{"formula": "clean Pt(111)", "case": "reaction aniline → C6H6N* + H* (by C-H scission), 1.07 nm² supercell", "xc": "r2SCAN+rVV10", "remark": "its electronic state is in doubt", "Bader partial charge on the reacting Pt atom in the transition-state structure [e]": 0.04, "Bader partial charge on the reacting C atom in the transition-state structure [e]": -0.11, "Bader partial charge on the reacting H atom in the transition-state structure [e]": 0.08}
{"formula": "gaseous WCl5(OEt)", "case": "name: pentachloro(ethoxo)tungsten", "xc": "binary-encounter-Bethe (BEB) theory on Hartree-Fock orbitals with an ωB97M-V threshold", "remark": "not checked against measurements; Hartree-Fock's electronic state may differ from DFT's", "total ionization cross section at an incident electron energy of 100 eV [Å²]": 24.2, "total ionization cross section at an incident electron energy of 200 eV [Å²]": 19.3, "total ionization cross section at an incident electron energy of 500 eV [Å²]": 11.3, "total ionization cross section at an incident electron energy of 1000 eV [Å²]": 6.86}